r²SCAN+rVV10 gives GeSc6Se4Sn [C2/m, No. 12] a N(E) within ~0.4 eV of E_F of 0.434 states/eV per atom. r²SCAN gives Ge3Si7 [Cm, No. 8] (on the lattice of Sn3Si7) an average distance from each atom to its closest neighbor of 2.481 Å and a mean bond length between the Ge site and its 4 nearest neighbours of 2.518 Å. r²SCAN+D3(BJ) predicts that AsCl6NS2 [Immm, No. 71] has a theoretical E_gap of 1.0 eV. r²SCAN predicts that PtRu7 [P-6m2, No. 187] has a N(E) within ~0.2 eV of E_F of 0.835 states/eV per atom.